Within r2SCAN, Ga2Al4O9 in P-3c1 is found to have a bulk modulus K of 249 GPa. Within r2SCAN+rVV10, Na3Nd2YTe6 in C2/m is found to have a 5d-projected electron count per Nd site in the occupied bands of 1.9, a 4d-projected electron count per Y site in the occupied bands of 1.8, a 5s-projected electron count per Te site in the occupied bands of 1.7, an occupied Te 5s band center relative to the valence band maximum of -10.14 eV, a 5p-projected electron count per Te site in the occupied bands of 4.8 and an occupied Te 5p band center relative to the valence band maximum of -1.71 eV. Within r2SCAN, Sr3AgSbO6 in R-3c is found to have a shear modulus G of 49.8 GPa, an E of 129 GPa, a Poisson ratio of 0.29, a mass density of 5.98 g/cm³, a bulk modulus of 102 GPa and a universal anisotropy factor AU of 0.29. CsNdCdTe3 in Cmcm was studied in HSE06 (remark: 4f levels left out), where its calculated smallest direct gap equals 2.22 eV, its calculated band gap in the presence of spin-orbit coupling equals 1.90 eV and its calculated Eg^dir (with SOC) equals 1.98 eV. Within r2SCAN, HfZr2AuN in P4/mmm is found to have a ΔHf of -1.05 eV atom⁻¹. Co2PdSe4 in Fd-3m was studied in r2SCAN, where its color coordinate L* equals 76, its a* value equals -3, its b* (CIELAB color) equals 4 and its chroma (C*ab) equals 5. Within r2SCAN, LaMgAg4Zn2 in R-3m is found to have a size of the Mg NMR quadrupolar coupling CQ of 0.991 MHz, a highest Mg NQR frequency of 0.297 MHz, an electric field gradient Vzz at Zn of 3.34 ×10²¹ V/m², a (Vxx − Vyy)/Vzz at the Zn site of 0.00, a size of the Zn NMR quadrupolar coupling CQ of 9.87 MHz and a highest Zn NQR frequency of 2.96 MHz. Ca2MnIr2 in C2/c was studied in r2SCAN, where its calculated VBM–CBM gap equals 0.00 eV.